Calculations on Sr2SiS4 in P2_1/m with DFT-r2SCAN yield an average volume per atom of 24.6 Å³ per atom.